With r²SCAN+rVV10, we obtain for aniline adsorbed on GaN(0001), with three Cl for every four top Ga atoms (coverage 0.95 per nm², intact) (remark: the slab has an unscreened polarization field; a bond of the surface opens) a deformation energy of the substrate of 1.71 eV, an adsorbate preparation energy of 0.24 eV, an adsorbate-slab interaction energy, excluding deformation energies of -2.64 eV and a non-local van der Waals contribution to the adsorption energy of -0.42 eV.